Formula & Symmetry & Theory & Remark & Harmonic average of the effective mass of holes over crystal directions [m_0] \\
\hline
CsVCl$_{6}$ & C2/m, no. 12 & GGA-PBEsol & doubtful & 2.039 \\